- ScNb2O6 (P21/c), (001) surface, 11.3 Å film: MS-B86bl electron affinity (EA) 3.94 eV
- Co₈Ga (I4/mmm): GGA-PBEsol polycrystalline shear wave velocity 3.286 km s⁻¹, θD from elastic constants 496.9 K
- Tl₂Sn₂S₃ (C2/c), germanium incorporated on the tin sublattice, 1 in every 8 substituted: HSE06 (remark: doubtful: it includes the strain energy of another functional's geometry) ΔE_sub 0.42 eV
- PtPd₄Se₈ (R3̄m): r²SCAN+SOC (remark: doubtful: it includes the strain energy of another functional's geometry) E_form -0.27 eV atom⁻¹
- Y₃Sc₂Sb₃ (P6₃/mcm), lanthanum incorporated on the yttrium sublattice, dopant: La, 5.56%: HSE06 density of electronic states g(E) within roughly 0.4 eV on either side of the Fermi level 0.616 states/eV per atom
- GaB2P2Sb (P3m1), (11-20) surface, 9.0 Å film: GGA-PBEsol surface energy γ 0.85 J/m²
- Fe₅Pt (R3̄m), (112̄0) facet, 3.9 Å thick: EAM (force field) (remark: not the ground state) surface energy γ 1.03 J/m²
- PdNiAuIn₂ (P3m1): MACE-MPA-0 (machine-learned potential) (remark: without LO-TO splitting) top zone-centre optical mode 198 cm⁻¹
- Au₄Cu₂Zn₃ (C2/m), (0 1 0) facet, 3.8 Å thick: HSE06 workfunction 4.42 eV
- InTaO₃ (C2/m): r²SCAN (remark: without LO-TO splitting) top zone-centre optical mode 924 cm⁻¹
- CaZn3Ge2 (C2/m): r²SCAN+rVV10 volume per atom 18.4 Å³ per atom
- FePdSb₄ (P2₁/c), (0 1 0) facet, 12.7 Å thick: r²SCAN surface energy γ 0.62 J/m²
- SrCa₃Zr₄O₁₂ (P4̄2m): HSE06 E_form -3.42 eV atom⁻¹
- TaNbSn (I4mm), (1 0 0) facet, 5.3 Å thick: LDA density of electronic states g(E) within roughly 0.2 eV on either side of the Fermi level 0.976 states/eV per atom
- Zr₃Te (P4/mmm), (1 1 0) facet, 5.2 Å thick: SCAN+rVV10 workfunction 3.77 eV
- Mo₂Cr₃C₂ (C2/m): r²SCAN θD from elastic constants 647.6 K